Calculated properties

With PBEsol, we obtain for the (11-20) surface plane of ordered Ga0.75Al0.25As (P3m1, No. 156) (t_film = 8.0 Å) a specific surface energy of 0.62 J/m2. Calculations on the (11-20) surface plane of cadmium sulfide (CdS) (R3m, No. 160) (t_film = 4.1 Å) with LDA (remark: doubtful: it includes the strain energy of another functional's geometry) yield a specific surface energy of 0.44 J/m2.